Calculations on SnAu3Li2 (P-3m1) (pair: Li Sn) with a learned potential yield an energy cost of the most favorable two-atom site exchange from a machine learning interatomic potential, in cells relaxed by that potential and not by DFT of 0.36 eV and an E(lowest other ordering) − E(crystal) from an ML potential (ML-relaxed cells without DFT relaxation, smallest cells only unless clearly negative in another) of -9 meV/atom.